Task: estimate the r²SCAN+rVV10 result for Si3As2Se3 (space group P-1).
Answer: ρ 3.90 g/cm3, formation energy ΔEcp relative to the most competing phases 42 meV/atom and crystal binding energy relative to isolated atoms 3.88 eV/atom

Q: What does r²SCAN+rVV10 give for Li11MgFe12Se12S12 (space group C2)?
A: The formation enthalpy is -0.84 eV/atom.

Q: What does PBEsol+DMFT at 600 K with a fixed double counting, paramagnetic give for Ti3V2Fe10Sn2Ge2Sb (space group I4/mmm) (double counting: fixed, bands: pbesol, kelvin: 600)?
A: The DMFT-calculated electronic gap of the paramagnet is 0.0 eV, the DMFT mass enhancement is 2.07, the DMFT electronic specific heat coefficient per formula unit is 157.5 mJ/(mol K²), the largest long-lived local moment along one axis in paramagnetic DMFT is 0.69 μ_B and the largest instantaneous local magnetic moment along one axis from DMFT is 1.80 μ_B.

Q: What does r²SCAN+rVV10 give for NaBaB11C (space group Imm2)?
A: The shear modulus is 122 GPa and the modulus of elasticity is 290 GPa.

Q: What does r2SCAN give for Bi2Mn2O7 (space group Fd-3m)?
A: The volume is 11.8 Å^3/atom.

Q: What does r2SCAN give for CoNi3Be4 (space group Cmmm)?
A: The shear modulus is 140 GPa and the modulus of elasticity is 343 GPa.

Task: estimate the r2SCAN result for LuYCo2C2 (space group Pmmm).
Answer: net spin moment 0.00 Bohr magnetons per atom

Task: estimate the r²SCAN+rVV10 result for AuSbO (space group P21/c).
Answer: ρ 9.66 g/cm3, formation energy ΔEcp relative to the most competing phases 54 meV/atom, crystal binding energy relative to isolated atoms 3.91 eV/atom and total DOS at the Fermi energy 0.13 per eV per atom